{"formula": "BaPt2Au4", "sg": "I4/mmm, #139", "xc": "DFT (r2SCAN)", "shortest Pt–Pt bond length [Å]": 2.77, "shortest Au–Au bond length [Å]": 2.78, "shortest Ba–Au bond length [Å]": 3.04}
{"formula": "Ba4AgIn", "sg": "P4/mmm", "xc": "DFT (r2SCAN)", "shortest Ba–Ag bond length [Å]": 3.55, "shortest Ba–In bond length [Å]": 3.63}
{"formula": "IrSi4P4", "sg": "P1", "xc": "DFT (r2SCAN)", "shortest Si–P bond length [Å]": 2.23, "shortest Ir–Si bond length [Å]": 2.35}
{"formula": "YOBr", "sg": "R-3m", "xc": "r2SCAN+rVV10", "shortest Y–O bond length [Å]": 2.27, "shortest Y–Br bond length [Å]": 2.92}